| Compound | Functional | Remark | Result |
|---|---|---|---|
| ZnTe with 10^19.2 copper dopant atoms per cubic centimetre, synthesized at 850 °C with the anion share set to 1 | HSE (33% exact exchange) defect and phase energies in mass action | - | decimal logarithm of the solubility in atoms per cubic centimetre 20.28; thermodynamic supersaturation -0.482 eV |
| crystal of CuInSe2 grown at anion share 1, copper share 1 and a temperature of 850 °C, with zinc doping of 10^20.7 per cm³ | VASP (PBEsol with hybrid band edges) | a lower limit | decimal logarithm of the solubility in atoms per cubic centimetre 21.50 |